Simulation summary

[GGA-PBE] ordered Sc0.5Al0.5N in P3m1, selenium at the nitrogen position (SeN) (site 2 of 6), 1-in-18 replacement: total spin magnetic moment of the cell = 1 μ_B, largest single-site spin moment (m_max) = 0.075 μ_B
[r²SCAN+rVV10] manganese monosulfide in I-4m2, bismuth at the manganese position (BiMn), 1-in-16 replacement: total spin magnetic moment of the cell = 4 μ_B, largest single-site spin moment (m_max) = 4.126 μ_B
[PBE+D2] ordered MoS0.25Se1.75 in P3m1, neutral molybdenum vacancy defect (VMo) (site 2 of 4), supercell of 36 atoms (remark: doubtful: the moment doesn't fit the electron count, so bands are partly filled on this k-mesh): total spin magnetic moment of the cell = 0.749 μ_B, largest single-site spin moment (m_max) = 0.097 μ_B
[PBE0] In2S3 in R-3c, Pb substituting for In, 1 in 12 (remark: doubtful): total spin magnetic moment of the cell = 0.500 μ_B, largest single-site spin moment (m_max) = 0.061 μ_B
[GGA-PBE] NbTaSc2O8 in P2, neutral scandium vacancy defect (VSc) (site 2 of 2), supercell of 24 atoms: total spin magnetic moment of the cell = 3 μ_B, largest single-site spin moment (m_max) = 0.811 μ_B
[GGA-PBE] CoRh in R-3m, gold at the rhodium position (AuRh), 1-in-16 replacement (remark: doubtful): total spin magnetic moment of the cell = 37.95 μ_B
[r²SCAN+rVV10] zinc-blende Si0.5Ge0.5, neutral germanium vacancy defect (VGe), supercell of 54 atoms (remark: doubtful): total spin magnetic moment of the cell = 0.238 μ_B, largest single-site spin moment (m_max) = 0.018 μ_B
[DFT-LDA] TiSiC2 in P3m1, As substituting for C (next to 1 Si and 3 Ti), under -1.5% of biaxial strain in the (0001) plane (on the ordered crystal's own axes), 1 in 16 (remark: doubtful): total spin magnetic moment of the cell = 0.420 μ_B, largest single-site spin moment (m_max) = 0.042 μ_B
[GGA-PBEsol] Sc2YN3 in I4/mmm, carbon at the nitrogen position (CN) (next to 5 Sc and 1 Y), 1-in-15 replacement (remark: doubtful): total spin magnetic moment of the cell = 0.480 μ_B, largest single-site spin moment (m_max) = 0.096 μ_B
[revPBE+D3(BJ)] Mg5ZnO6 in Amm2, neutral Zn vacancy, 48-atom cell (remark: doubtful: the moment doesn't fit the electron count, so bands are partly filled on this k-mesh): total spin magnetic moment of the cell = 1.049 μ_B, largest single-site spin moment (m_max) = 0.163 μ_B
[GGA-PBE] Hg2SiO4 in Fddd, antimony at the silicon position (SbSi), 1-in-4 replacement (remark: doubtful): total spin magnetic moment of the cell = 0.002 μ_B, largest single-site spin moment (m_max) = 0.000 μ_B
[PBE0] lonsdaleite germanium, nitrogen on a lattice site (NGe), -2% equibiaxial strain parallel to (0001), N doping level 25% (remark: doubtful): total spin magnetic moment of the cell = 0.038 μ_B, largest single-site spin moment (m_max) = 0.015 μ_B
[r²SCAN+D3(BJ)] ordered Ga0.25Al0.75P in P1, neutral antisite gallium on the phosphorus sublattice (GaP) (site 2 of 4), supercell of 32 atoms: total spin magnetic moment of the cell = 2 μ_B, largest single-site spin moment (m_max) = 0.283 μ_B
[PBE+D3(BJ)] platinum disulphide in P-3m1, chlorine at the sulfur position (ClS), biaxial ε∥ = -0.8% on (0001), doping level 1/18 (remark: doubtful): total spin magnetic moment of the cell = 0.455 μ_B, largest single-site spin moment (m_max) = 0.054 μ_B
[DFT-LDA] ordered Ge2.5Sn0.5N4 in Pm, neutral nitrogen vacancy defect (VN) (site 5 of 8), supercell of 28 atoms (remark: doubtful): total spin magnetic moment of the cell = 0.001 μ_B, largest single-site spin moment (m_max) = 0.000 μ_B
[HSE] zinc-blende BeS in F-43m, As substituting for S, 6.25% As (remark: doubtful): total spin magnetic moment of the cell = 1 μ_B